Calculated properties

| formula | symmetry | case | theory | remark | result |
|---|---|---|---|---|---|
| Mo2SrS6 | C2/m | - | r2SCAN0 | - | computed band gap 1.89 eV |
| zinc-blende SiGe | F-43m | Au substituting for Si, 25% Au | DFT-PBEsol | - | computed energy of the lowest unoccupied state relative to the highest occupied state 0.000 eV |
| NbGe | P213 | (001) surface, 15.3 Å film | DFT-r2SCAN | - | electronic DOS in a window of about ±0.2 eV centered on the Fermi energy 0.449 states/eV per atom |
| monoclinic arsenic(III) telluride | - | vanadium atom occupying a tellurium lattice site (site 3 of 3), 1 in 18 | r2SCAN+D3(BJ) | doubtful: the moment doesn't fit the electron count, so bands are partly filled on this k-mesh | total spin moment per cell 1.517 Bohr magnetons; maximum spin magnetic moment on a single atom 2.314 Bohr magnetons |